Computed values

| compound | space group | system | theory | remark | result |
|---|---|---|---|---|---|
| BaZnSn2 | C2/c, #15 | Ag_Zn, 1 out of 8 | r2SCAN | - | a-axis lattice constant 5.009 angstrom; b-axis lattice constant 19.53 angstrom; unit-cell parameter c 4.769 angstrom; avg. dopant–NN distance (5 neighbors) 2.819 angstrom; atomic volume change ΔΩ/Ω0 0.125 % |
| Mg2Ga | P-62m, #189 | Sn_Mg (13-fold site), 1 out of 18 | r2SCAN+rVV10 | - | ΔE_sub 0.6 eV |
| (10-10) ThNF surface | R-3m, #166 | film thickness 5.7 Å | PET-MAD-S 1.6 (machine-learned potential) | - | surface energy per unit area 1.4 J m-2 |
| (100) Ag2AlF5 surface | Immm, #71 | film thickness 9.2 Å | AM05 | - | electron affinity χ 4.4 eV |
| MnBiSe2I | C2/m, #12 | Si_Bi, x_Si = 16.7% | HSE06 | not the ground state; doubtful | theoretical widest band gap in the vicinity of the Fermi level 1.445 eV; theoretical energy separation between the highest filled and lowest empty states 1.445 eV |
| CaCuO2 | P4/mmm | - | mBEEF | - | DOS near EF (about ±0.4 eV) 0.177 states/eV per atom |
| CaPtAs | P-6m2, #187 | Sr_Ca, x_Sr = 12.5% | rMS-RPBEl | doubtful | DOS near EF (about ±0.4 eV) 0.391 states/eV per atom |
| WV3SeTe7 | R3m | neutral W-on-Te antisite (site 6 of 7), 36-atom cell | rVV10 | - | DOS near EF (about ±0.4 eV) 0.489 states/eV per atom; spin polarization near the Fermi level -9.06 %; net spin magnetisation per cell 6.683 Bohr magnetons; largest atomic spin magnetic moment 1.001 Bohr magnetons |